Computed values

## bare Ir(111) slab, surface Ir atom (bonded to 9 Ir, and to Pt of the adsorbate; level with the adsorbate-free surface's top heavy atom; one of 3 alike) beside the adsorbed product of the step Pt(MeCp)Me3 → Pt(MeCp)Me2* + Me*, coverage 0.98 per nm²
RPBE ΔSCF on r2SCAN+rVV10 geometries results
remark: its lab check passed, but had no case like this; the product may have lower forms
core-level Ir 4f7/2 binding energy (from the Fermi level, calibrated to one measured line): 60.37 eV
core-level Ir 4f7/2 binding-energy shift (relative to the substrate's own line): -0.44 eV